SnPtGe [F-43m]
functional: revTPSS
mean atomic volume: 20.0 Å³ per atom

Ni3ZnY2 [R-3m]
functional: r²SCAN
mean atomic volume: 16.0 Å³ per atom

Zn2SSe [P-4m2], +0.8% biaxial strain in the (001) plane
functional: LDA
mean atomic volume: 20.1 Å³ per atom

MoFr2OCl5 [I4mm]
functional: PBEsol+U
mean atomic volume: 30.4 Å³ per atom